Simulation summary

At the HSE06+D3(BJ) level, an intact Al-O bond near the interface of amorphous Al2O3 on single-layer MoS2 (2.1 Å into the amorphous Al2O3 from interface 1, total charge 0, reaction: Al-O + H2 → Al-H + H-O) (remark: one path at one site in one model; may include a change elsewhere in the stack; the end differs between HSE06 and r2SCAN; not checked against measurements) shows a reverse activation energy of 1.39 eV and a total-energy change from initial to final state of 0.23 eV.
According to RPBE, an O vacancy near the o-Hf0.5Zr0.5O2(100)/a-SiO2 interface (1.8 Å into the amorphous SiO2 from interface 1, total charge 0, reaction: Si-Si + HF → Si-F + H-Si) (remark: one path at one site in one model; an end point may not be fully relaxed; may include a change elsewhere in the stack; the path dips below its end; the products have a lower arrangement; not checked against measurements) has a reverse activation energy of 1.19 eV and a total-energy change from initial to final state of 0.54 eV.
At the ωB97M-V//r2SCAN+rVV10 with a CCSD(T) cluster correction level, the etch step (*O)2(*S)SiF + HF(g) + NH3(g) → (*O)(*S)SiF2 + *OH + NH3(g) (HF breaking the Si-O back bond, with NH3 as the proton's relay; S in place of one of the site's O neighbours) on α-cristobalite SiO2(101) with 4.9 Q3 silanols per nm² (1.63 nm² surface cell) (remark: r2SCAN+rVV10 missed its lab check on barriers; a higher saddle may lie on the way; the product is barely a minimum; the saddle covers only a later part of the step; the saddle covers only part of the step) shows a barrier for the reverse step, starting from the adsorbed products of 0.04 eV.
According to RPBE, a near-interface Ge dangling-bond defect backed by one Ge and two Si at SiO2 on relaxed Si0.5Ge0.5(001) (0.5 Å into the Si0.5Ge0.5 from interface 2, total charge 0, reaction: Ge-H + NH3 → Ge-NH2 + H2) (remark: one path at one site in one model; an end point may not be fully relaxed; not checked against measurements) has a reverse activation energy of 0.22 eV.
At the r2SCAN+rVV10 level, the ligand transfer Cl* + Si(CH3)3(NMe2) → NMe2* + SiCl(CH3)3, which hands NMe2 to a top Hf atom (originally bonded to 4 O and 3 Cl) on chlorine-terminated m-HfO2(-111) with a Cl surface density of 9.2 nm⁻² (1.31 nm² surface cell) (remark: this method missed its lab check on barriers; a far lower form of the product probably exists; a higher saddle may lie on the way; includes the strain of a crowded layer) shows a barrier for the reverse step, starting from the adsorbed products of 1.23 eV.
According to LC-ωPBE, the •GeO_3 dangling-bond defect in the near-interface region of a nitrided GeO2/Ge(001) stack (5.1 Å into the amorphous GeO2 from interface 1, total charge 0, reaction: Ge• + H2O → Ge-OH + H) (remark: one path at one site in one model; the released atom ends up bonded, not free; an end point may not be fully relaxed; more than one step, with one saddle converged; the path dips below its end; not checked against measurements) has a reverse activation energy of 1.72 eV.
According to r2SCAN+rVV10, the reaction RuCp2 → Ru(C5H5)* + C5H5* (dissociative adsorption) on clean Pt(111) (1.07 nm² surface cell) (remark: this method missed its lab check on barriers; a higher saddle may lie on the way; its electronic state is in doubt; the saddle covers only a later part of the step; the saddle covers only part of the step) has a reverse activation energy of 0.96 eV.
According to r2SCAN+rVV10, the ligand transfer Cl* + Al(CH3)3 → CH3* + AlCl(CH3)2, which hands CH3 to a top Co atom (originally bonded to 5 Cl) on CoCl2(10-14) (1.49 nm² cell) (remark: this method missed its lab check on barriers; a higher saddle may lie on the way; a lower path may exist; its electronic state is in doubt) has a barrier for the reverse step, starting from the adsorbed products of 0.23 eV.
According to r2SCAN, an unsaturated Si bond (back bonds to two Si and one O) near SiO2/Si(001), model 3 (0.7 Å into the Si from interface 2, total charge -1, reaction: Si-H + H in a bond of the channel → bare Si + H2) (remark: one path at one site in one model; the bonds that change differ from those named; more than one step, with one saddle converged; the products have a lower arrangement; the same calculation in HSE06 missed its lab check) has a reverse activation energy of 0.14 eV.
At the HSE06 level, an As dangling bond (backed by two Ga and one As) near the interface of Al2O3 on As-terminated GaAs(001) (1.6 Å into the GaAs from interface 2, the lower As-terminated (001) face of GaAs against Al2O3, total charge 0, reaction: As-H → H in one of that atom's back bonds) (remark: one path at one site in one model; the bonds that change differ from those named; not checked against measurements) shows a reverse activation energy of 1.22 eV.
According to r2SCAN+rVV10, the etch step NF3(g) → F (on 1 C) + NF2 (near the surface, with no covalent bond to it) (NF3 breaking its N-F bond) on bare 2×1-reconstructed diamond(100) with symmetric dimers (1.01 nm² surface cell) (remark: not checked against measurements; a structure isn't fully relaxed; r2SCAN+rVV10's magnetism here may be an artefact) has a reverse activation energy of 2.25 eV.
According to RPBE//r2SCAN+rVV10, the etch step *Al + *OH + HF(g) + NH3(g) → *Al-F + H2O(g) + NH3(g) (HF turning OH into H2O, with NH3 as the proton's relay) on hydroxylated α-Al2O3(1-102), with 4.1 terminal OH and 4.1 bridging OH per nm² (1.22 nm² cell) (remark: not checked against measurements; a barrierless path may exist; a higher saddle may lie on the way; the saddle covers only a later part of the step; the saddle covers only part of the step) has a ΔE‡_rev (adsorbed products → TS) of 0.48 eV.